Formula; Space group; System; Theory; Remark; Result
rhombohedral BaCuIrNi; R3m, #160; -; PET-OMat-S (machine-learned potential); -; heat of formation -0.07 eV/atom
AgInSnTeSe3; P1; -; r²SCAN; -; "m_h* (harmonic average over directions) 0.273 m_0; highest zone-center phonon frequency of the computed cell 225.2 cm⁻¹; mixing enthalpy with respect to I4̄ AgInSnTe₄ and I4̄ AgInSnSe₄ 5.117 meV per atom"
cubic SiV; P2₁3, #198; -; LDA; -; volume 12.7 A^3/atom
Ca4GeSe5; I4; -; v2-sregTM; -; m_h* (harmonic average over directions) 0.554 m_0
GaAl3NAs3; P3m1; -; GGA-PBEsol; -; volume 19.4 A^3/atom
hexagonal C₂Hf₄PSb; P6̄m2, #187; -; PET-OMat-S (machine-learned potential); -; heat of formation -0.97 eV/atom
hexagonal Ag₆AlIn; P6̄m2, #187; -; r²SCAN+D3(BJ); -; electronic DOS in a window of about ±0.2 eV centered on the Fermi energy 0.291 states/eV per atom
cubic BPt₃Zr; Pm3̄m, #221; -; optB88-vdW; -; heat of formation -0.44 eV/atom
tetragonal InSnZn₄Zr₆; I4/mmm, #139; -; r²SCAN+D3(BJ); -; electronic DOS in a window of about ±0.4 eV centered on the Fermi energy 0.705 states/eV per atom
monoclinic Br₂I₃InK₄; C2/m, #12; [010] axis strained uniaxially by +3%; r²SCAN; -; volume 42.0 A^3/atom
tetragonal Cd₄S₃Te; P4̄m2, #115; -; Stillinger-Weber (force field); -; B_0 56 GPa
rhombohedral S₃SeTeZn₅; R3m, #160; -; PET-OMat-S (machine-learned potential); without LO-TO splitting; maximum zone-center phonon frequency (no LO-TO splitting) 318 cm⁻¹
hexagonal NaRbS₄Sc₂; P6̄m2, #187; -; DSH; -; calculated energy band gap 3.58 eV
rhombohedral MgNZr₂; R3̄m, #166; -; r²SCAN; -; "unit-cell parameter a 3.290 Å; c lattice constant 23.09 Å; crystal density 5.080 g/cm³; nearest-neighbor distance averaged over all atoms 2.505 Å"
cubic Mo₃Pb; Pm3̄n, #223; fixed Mo₃Sn cell; LDA; -; calculated energy band gap 0.00 eV
tetragonal Br₈CaSr₃; I4/mmm, #139; [001] axis strained uniaxially by -1.5%; GGA-PBEsol; -; volume 31.3 A^3/atom